First-principles data

formula; symmetry; method; remark; result
MnMoF6; R-3; r²SCAN+U; -; "site-averaged Mn spin moment (incl. induced contributions) 5 μB; site-averaged Mo spin moment (incl. induced contributions) 2 μB"
YScSb; P4/nmm; r2SCAN meta-GGA; -; site-averaged Sc spin moment (incl. induced contributions) 0.35 μB
Sr4Fe3InO12; Im-3m; r2SCAN meta-GGA; -; site-averaged Fe spin moment (incl. induced contributions) 3.65 μB
Ti6MnSe2; P-62m; r2SCAN meta-GGA; -; site-averaged Mn spin moment (incl. induced contributions) 2.35 μB
BaCoO2; P3121; r2SCAN meta-GGA; -; site-averaged Co spin moment (incl. induced contributions) 2.81 μB
manganese disulphide; C2/m; r²SCAN+rVV10; -; site-averaged Mn spin moment (incl. induced contributions) 3 μB
C14H14CuN8O12; P-1; r²SCAN+rVV10; -; site-averaged Cu spin moment (incl. induced contributions) 1 μB
Ca5Co2Sc2O12; C2; r²SCAN+U; -; site-averaged Co spin moment (incl. induced contributions) 1 μB
Sr2ZnIrO6; P-1; r2SCAN meta-GGA; -; site-averaged Ir spin moment (incl. induced contributions) 2.84 μB
NiRhTeO6; P42nm; r²SCAN+U; -; "site-averaged Ni spin moment (incl. induced contributions) 2 μB; site-averaged Rh spin moment (incl. induced contributions) 1 μB"
MnVAsO6; P-31c; r²SCAN+U; -; site-averaged Mn spin moment (incl. induced contributions) 5 μB
Ag2NiGeS4; P1; r2SCAN meta-GGA; -; site-averaged Ni spin moment (incl. induced contributions) 2 μB
Sr2NiRhO6; Fm-3m; r²SCAN+U; -; "site-averaged Ni spin moment (incl. induced contributions) 2 μB; site-averaged Rh spin moment (incl. induced contributions) 3 μB"
AgMn(SeO4)2; C2/m; r2SCAN meta-GGA; -; site-averaged Mn spin moment (incl. induced contributions) 4 μB
CuCrTaO6; P42nm; r2SCAN meta-GGA; -; "site-averaged Cu spin moment (incl. induced contributions) 1.61 μB; site-averaged Cr spin moment (incl. induced contributions) 1.62 μB"
TaCo; Pnma; r2SCAN meta-GGA; With all its spins parallel, the crystal lies 27 meV per spin above this order in r2SCAN, which is far less than in the model. So its spins don't follow the model, and none of these values can be relied on; site-averaged Co spin moment (incl. induced contributions) 0.62 μB
YSc2ZrSb2; I4mm; r2SCAN meta-GGA; -; site-averaged Sc spin moment (incl. induced contributions) 0.75 μB
HfVIrAl; F-43m; r2SCAN meta-GGA; -; site-averaged V spin moment (incl. induced contributions) 3 μB
CaFeSi; P4/nmm; r2SCAN meta-GGA; -; site-averaged Fe spin moment (incl. induced contributions) 2.61 μB
CaNiPtO4; Imma; r²SCAN+U; -; site-averaged Ni spin moment (incl. induced contributions) 2 μB
LaMnInSe3; Cmcm; r2SCAN meta-GGA; -; site-averaged Mn spin moment (incl. induced contributions) 4.91 μB
CuC6O6S2F4·6H2O; P-1; r²SCAN+rVV10; -; site-averaged Cu spin moment (incl. induced contributions) 1 μB
Co2FeCl6; Ibam; r²SCAN+U+rVV10; -; "site-averaged Co spin moment (incl. induced contributions) 3 μB; site-averaged Fe spin moment (incl. induced contributions) 4 μB"
Ag2CuPdCl6; P1; r²SCAN+U+rVV10; -; site-averaged Cu spin moment (incl. induced contributions) 1 μB